According to RPBE//rev-vdW-DF2, Mo(110) with adsorbed PH (remark: the same calculation in rev-vdW-DF2 missed its lab check) has a formation energy (reference species: PH3(g), H2(g)) of -1.94 eV.

According to optB88-vdW//rev-vdW-DF2, W(110) with adsorbed W(CH3)Cl5 (remark: the same calculation in rev-vdW-DF2 missed its lab check; some starts fell apart, so it may be short-lived) has an energy of formation from W(s), CH4(g), HCl(g) and H2(g) of -3.67 eV.

According to HSE06 (relaxed in HSE06), fluorine substituting for oxygen in amorphous InGaZnO4 with a low density of 5.24 g/cm³ (at an O site originally bonded to Ga at 1.84 Å, Ga at 1.84 Å, Zn at 2.04 Å, Fermi level at the conduction band minimum, against ½F2 and ½O2) (remark: a learned potential made the glass; not checked against measurements; one site in one model; the ion has left its site, so it's more like an interstitial near a neutral vacancy) has an E^f (q = -1) of 0.52 eV.

At the optB88-vdW//rev-vdW-DF2 level, cyclo[C(C(CH)(CH2))CH(O)CHC(C)CHCH] adsorbate on the (0001) surface of ruthenium (remark: the same calculation in rev-vdW-DF2 missed its lab check) shows a formation energy referenced to gas-phase CH4, H2O and H2 of 9.56 eV.

According to rev-vdW-DF2, Ti(CH3CH(CH2)O)(CH3CH(CH3)O) adsorbed on Si/Ti-terminated C54-TiSi2(131) (axes a < b < c) (remark: this method missed its lab check) has an energy of formation from Ti(s), CH4(g), H2O(g) and H2(g) of -0.46 eV.

According to optB88-vdW//rev-vdW-DF2, adsorbed SiH2I on the Mo–Si-terminated t-MoSi2(110) surface (t = tetragonal) (remark: the same calculation in rev-vdW-DF2 missed its lab check; some starts fell apart, so it may be short-lived) has a formation energy referenced to gas-phase SiH4, HI and H2 of -2.39 eV.

According to DD-PBE0, N on O's site in amorphous Ga-Zn oxide (Ga:Zn = 1:5) (mean over sites, Fermi level at the conduction band minimum, against ½N2 and ½O2) (remark: a learned potential made the glass; not checked against measurements, and a related check on crystals missed; a single hole may be bound too weakly) has an E^f (q = 0) of 4.60 eV.

According to HSE06 (relaxed in HSE06), interstitial chlorine in amorphous gallium zinc oxide (Ga:Zn = 2:1) (at a site where it rests at charge -1 as a chloride ion, with Cl bonded to Ga at 2.29 Å, Ga at 2.60 Å, Fermi level at the conduction band minimum, against ½Cl2) (remark: a learned potential made the glass; not checked against measurements; one site in one model) has an E^f (q = -1) of -0.98 eV.